According to DFT-HSE06, HgSnBi2(110) (#225) (8.1 Å slab) (remark: doubtful: it includes the strain energy of another functional's geometry) has a surface energy of 0.22 J/m2.